At the AM05 level, CuRuW [#107] shows a mean density of states in a window of roughly ±0.2 eV centred on E_F of 0.940 states/eV per atom and a Fermi-surface average of v_F of 2.123 10⁵ m/s.
At the AM05 level, B2 AlRh (+0.75% (001) biaxial strain) shows a mean density of states in a window of roughly ±0.2 eV centred on E_F of 0.313 states/eV per atom, a Fermi-surface average of v_F of 5.196 10⁵ m/s, a strain energy of 1.645 meV/atom and an average in-plane stress (tensile positive) of 2.796 GPa.
At the HSE03 level, Ga2Zr3 [#127] shows a mean density of states in a window of roughly ±0.2 eV centred on E_F of 0.937 states/eV per atom.
At the r²SCAN level, Ag8Ni [#139] (+3% (001) biaxial strain) (remark: doubtful) shows a mean density of states in a window of roughly ±0.2 eV centred on E_F of 0.323 states/eV per atom.
At the WC level, Ga2Mn [#123] shows a mean density of states in a window of roughly ±0.2 eV centred on E_F of 0.447 states/eV per atom, a Fermi-surface average of v_F of 4.214 10⁵ m/s, a degree of spin polarisation around E_F of -2.81 % and a maximum local spin moment of 1.644 Bohr magnetons.
According to AM05, Ag3IrPt6 [#156] (remark: doubtful) has a mean density of states in a window of roughly ±0.2 eV centred on E_F of 1.065 states/eV per atom.
According to r²SCAN, MoNi3 [#47] has a mean density of states in a window of roughly ±0.2 eV centred on E_F of 0.994 states/eV per atom, a Fermi-surface average of v_F of 2.976 10⁵ m/s, a Voigt–Reuss–Hill shear modulus of 94.34 GPa, a Young's modulus (Voigt–Reuss–Hill average) of 250.7 GPa, an E − E(Pmmn) of 94.74 meV/atom and a Poisson's ratio (Hill) of 0.329.
At the GGA-PBEsol level, CoIr5Ni2 [#139] shows a mean density of states in a window of roughly ±0.2 eV centred on E_F of 1.616 states/eV per atom, a degree of spin polarisation around E_F of -3.87 %, a maximum local spin moment of 1.181 Bohr magnetons, a magnetocrystalline anisotropy energy (MAE, easy axis positive) of 0.031 meV/atom, a K_MCA (> 0 for an easy axis) of 0.386 MJ/m³ and an orbital moment m_orb of the most strongly magnetic element of 0.104 Bohr magnetons.